Calculations on AlNi2Mn (space group Fm-3m) with HSE06 hybrid DFT yield an electronic density of states near the Fermi level (within about 0.2 eV) of 0.206 states/eV per atom, a near-EF spin polarization of 3.87 % and a largest single-site spin moment (m_max) of 4.132 μB.

Calculations on Ru2TaTi (space group Cmcm) with r2SCAN meta-GGA (remark: doubtful: the average over energy may be far from the value at the Fermi level itself, and can even change the other way) yield an electronic density of states near the Fermi level (within about 0.2 eV) of 0.921 states/eV per atom.

Calculations on Mn3CrHf2 (space group R-3m) with r2SCAN+rVV10 (remark: doubtful) yield an electronic density of states near the Fermi level (within about 0.2 eV) of 0.616 states/eV per atom, a near-EF spin polarization of 2.16 % and a largest single-site spin moment (m_max) of 2.742 μB.

With HSE06 hybrid DFT, we obtain for Ru7Rh (space group Fmm2) an electronic density of states near the Fermi level (within about 0.2 eV) of 0.664 states/eV per atom.

Calculations on YZn3Al2 (space group P6/mmm) with HSE06 hybrid DFT yield an electronic density of states near the Fermi level (within about 0.2 eV) of 0.447 states/eV per atom, a Voigt–Reuss–Hill shear modulus of 36.26 GPa, an E_Hill of 92.81 GPa, a single-crystal elastic constant C11 of 112.6 GPa, a single-crystal elastic constant C12 of 39.45 GPa and a single-crystal elastic constant C13 of 44.37 GPa.

With r2SCAN meta-GGA, we obtain for MoC (space group Cmcm) an electronic density of states near the Fermi level (within about 0.2 eV) of 0.481 states/eV per atom and an average vF of 6.067 10⁵ m/s.

Calculations on Al2AgBaSi (space group Imm2) (on the lattice of BaMgAl2Si) with SCAN yield an electronic density of states near the Fermi level (within about 0.2 eV) of 0.294 states/eV per atom.

Calculations on Cu5La (space group F-43m) with SOGGA yield an electronic density of states near the Fermi level (within about 0.2 eV) of 0.478 states/eV per atom, a Voigt–Reuss–Hill shear modulus of 36.79 GPa, an E_Hill of 99.91 GPa, a single-crystal elastic constant C11 of 167.4 GPa, a single-crystal elastic constant C12 of 92.04 GPa and a single-crystal elastic constant C44 of 36.21 GPa.

With TASK, we obtain for Bi2GaIn (space group P-4m2) (on the lattice of InGaSb2) an electronic density of states near the Fermi level (within about 0.2 eV) of 0.015 states/eV per atom.

Calculations on SnCuAg2 (space group P2/m) (on the lattice of Ag2CuAl) with HSE06 hybrid DFT yield an electronic density of states near the Fermi level (within about 0.2 eV) of 0.241 states/eV per atom and an average vF of 10.81 10⁵ m/s.

Calculations on tungsten dioxide (WO2) (space group Fm-3m) (+0.5% biaxial strain in the (001) plane) with DFT (PBEsol) yield an electronic density of states near the Fermi level (within about 0.2 eV) of 1.393 states/eV per atom, an average vF of 2.083 10⁵ m/s, a direction-averaged Drude plasma frequency of 4.572 eV, an in-plane Drude plasma frequency of 4.504 eV, a c-axis unscreened plasma energy of 4.704 eV and a mean ρ0 × λ over crystal directions of 5.737 10⁻¹⁶ Ω m².

With TM, we obtain for WV4Zr (space group F-43m) (on the lattice of TiV4W) an electronic density of states near the Fermi level (within about 0.2 eV) of 1.364 states/eV per atom.

Calculations on Sn2GeSi (space group Pmm2) (-0.75% uniaxial strain along [010]) with rMS-RPBEl yield an electronic density of states near the Fermi level (within about 0.2 eV) of 0.043 states/eV per atom, a strain energy Es of 0.584 meV per atom and a σ_uniaxial (tensile > 0) of -0.805 GPa.

With BEEF-vdW, we obtain for InNiAu2Cu (space group P3m1) an electronic density of states near the Fermi level (within about 0.2 eV) of 0.591 states/eV per atom.

Calculations on Ti2Ge (space group I4/mmm) with HSE06 hybrid DFT yield an electronic density of states near the Fermi level (within about 0.2 eV) of 0.739 states/eV per atom.

Calculations on Mo2V3 (space group R-3m) (at 12 GPa) with r2SCAN meta-GGA yield an electronic density of states near the Fermi level (within about 0.2 eV) of 0.758 states/eV per atom.